- tetragonal HfZn2Sn in #123: DFT (r2SCAN) E_f -0.22 eV atom⁻¹
- rhombohedral HfTaC2 in #166, (10-14) face: DFT (r2SCAN) workfunction 3.46 eV